DFT results

Formula & System & Method & Remark & Difference of the Ta 4f binding energy from that of gaseous TaF5 (the solid's counted from the Fermi level, and the gas's from the vacuum level) [eV] & Core-level Ta 4f binding-energy shift (relative to the mean line inside the electrode) [eV] \\
\hline
monoclinic HfO2(001) sandwiched between TaN(001) electrodes & Ta atom (bonded to 6 N at 2.02 to 2.44 Å and 2 Ta at 2.72 to 2.76 Å; 2.0 Å into the electrode from the electrode's outer plane) in a stack & LAK ΔSCF on r2SCAN geometries & atoms' shifts narrowly missed their lab check; one small model of the interface; the stack has a lower, rebuilt form & -12.12 & -0.25 \\